First-principles data

- monoclinic V-Pd-Au compound VPdAu (C2/c, monoclinic): r2SCAN meta-GGA mean Bader charge (V) 1.17 e, mean Bader charge (Pd) -0.46 e, mean Bader charge (Au) -0.70 e
- rhombohedral Ba-Pd-Au-Bi compound Ba2Pd6AuBi (R-3, rhombohedral): r2SCAN meta-GGA volume 23.3 Å³ per atom
- tetragonal La2Rh3AuSb4 (lanthanum rhodium gold antimonide) (P-4m2, tetragonal): r2SCAN meta-GGA colour CIELAB (L*) 73, colour CIELAB (a*) -3, colour CIELAB (b*) 4, colour CIELAB (C*) 5
- monoclinic YAlSe3 (yttrium aluminum selenide) (Pm, monoclinic): r2SCAN+rVV10 computed band gap 1.92 eV
- tetragonal LaAuN (lanthanum gold nitride) (P4/nmm, tetragonal): r2SCAN meta-GGA volume 18.4 Å³ per atom
- orthorhombic RbAgZnTe2 (rubidium silver zinc telluride) (Cmme, orthorhombic): r2SCAN+rVV10 mean electron mass 0.48 electron masses
- orthorhombic Mn-Co-Sn compound MnCoSn (Pmmn, orthorhombic): r2SCAN meta-GGA states at the Fermi level per eV per atom of its element (Mn 3d) 0.23, states at the Fermi level per eV per atom of its element (Co 3d) 0.53, states at the Fermi level per eV per atom of its element (Sn 5s) 0.044, states at the Fermi level per eV per atom of its element (Sn 5p) 0.20
- rhombohedral Li2LaAtO6 (R-3, rhombohedral): HSE06 hybrid DFT computed least direct gap 3.24 eV, computed band gap with spin-orbit coupling 3.10 eV, computed least direct gap with spin-orbit coupling 3.30 eV